Calculated properties

1. Si (Fd-3m), Se on Si's site at the Lomer edge dislocation, Burgers vector 1/2⟨110⟩, line along ⟨110⟩, glide plane (001), core structure: 5/7 ring, one defect per 15.4 Å of line: r2SCAN (remark: the crystal between the cell's cores is strongly sheared) nearest-neighbour distance of Se in the bulk, charge state +1 2.54 Å, Löwdin partial charge of Se in the bulk for the +1 charge state 0.04 e, Hirshfeld-projected atomic moment of selenium in the bulk for defect charge +1 0.05 μB